compound	system	theory	energy of substitution [eV]
scheelite-type BaMoO$_{4}$	Pb$_{Mo}$ defect, 1 in 4	DFT-HSE06	10.07